{"formula": "Ni5Al(10-10) surface", "sg": "P-62m, hexagonal", "case": "d_slab = 3.7 Å", "xc": "HISS", "remark": "doubtful", "work function [eV]": 4.21}
{"formula": "Y4RuCu2Zn(11-20) surface", "sg": "R-3m, rhombohedral", "case": "d_slab = 9.7 Å", "xc": "r²SCAN+D3(BJ)", "work function [eV]": 3.22}
{"formula": "RuAgCu2", "sg": "P3m1", "case": "(11-20) surface, 5.3 Å film", "xc": "BEEF-vdW", "work function [eV]": 4.53}
{"formula": "Sc3GeS2", "case": "thin (001)-oriented layer, ≈11-Å-thick layer, film plane {110} in the underlying cubic frame, outermost Sc exchanged for Ga", "xc": "LDA", "work function [eV]": 5.18}
{"formula": "Nb2WS5Se", "sg": "Cm, monoclinic", "case": "nanosheet, N = 2 layers", "xc": "rVV10", "remark": "doubtful", "work function [eV]": 6.11}
{"formula": "ZrCoBC", "sg": "P4/nmm", "case": "(100) surface, 5.0 Å film", "xc": "HSE06", "work function [eV]": 4.29}
{"formula": "MgSc4Ag(101) surface", "sg": "P4/mmm, tetragonal", "case": "d_slab = 12.6 Å", "xc": "HSE12", "work function [eV]": 3.13}
{"formula": "Ti6VRh5", "sg": "Cmmm", "case": "(010) surface, 12.9 Å film", "xc": "r²SCAN+SOC", "work function [eV]": 4.44}
{"formula": "Au3AgCu2(101) surface", "sg": "P4/mmm, tetragonal", "case": "d_slab = 10.9 Å", "xc": "BEEF-vdW", "work function [eV]": 4.86}
{"formula": "PdNiAuIn2(11-20) surface", "sg": "P3m1, trigonal", "case": "d_slab = 8.7 Å", "xc": "BLYP", "work function [eV]": 4.09}
{"formula": "Ga6Te5Se", "case": "Ge_Ga (site 2 of 6) in a sheet, 1-in-18 replacement", "xc": "HSE06", "remark": "doubtful", "work function [eV]": 4.39}
{"formula": "ScPtAl(001) surface", "sg": "Pnma, orthorhombic", "case": "d_slab = 7.5 Å", "xc": "optPBE-vdW", "work function [eV]": 3.84}
{"formula": "ordered CrSeCl0.5I0.5", "sg": "Pmm2, orthorhombic", "case": "nanosheet, N = 2 layers", "xc": "rVV10", "remark": "doubtful", "work function [eV]": 6.23}
{"formula": "CaY2Ag6(10-10) surface", "sg": "P6/mmm, hexagonal", "case": "d_slab = 14.0 Å", "xc": "LDA", "work function [eV]": 3.77}
{"formula": "TiMo8", "sg": "C2/m", "case": "(010) surface, 4.4 Å film", "xc": "PBEsol", "work function [eV]": 4.52}
{"formula": "Y6Au5Sn(010) surface", "sg": "Cmmm, orthorhombic", "case": "d_slab = 7.6 Å", "xc": "vdW-DF2", "work function [eV]": 3.73}